Computed values

Formula & Space group & Theory & Formation energy per atom [eV per atom] \\
\hline
Nb3CrC4 & Pm-3m & LDA & -0.36 \\
hexagonal Sc3RuGa2Al3 & P-62m, hexagonal & PBEsol & -0.68 \\
monoclinic aluminum orthoniobate (AlNbO4) & P2/c, monoclinic & SevenNet-l3i5+D3(BJ) (machine-learned potential) & -2.78 \\
Nb3Rh & Fm-3m & HSE06 & -0.29 \\
triclinic CsAuSe2O8 & P-1, triclinic & r2SCAN & -0.79 \\
tetragonal Ba4CaSc3Sb4 & I-42m, tetragonal & r2SCAN & -0.93 \\
trigonal Ga2Al2AsBi3 & P3m1, trigonal & r2SCAN+SOC & -0.03 \\
B3PAsSb & P3m1 & MACE-MPA-0 (machine-learned potential) & 0.11 \\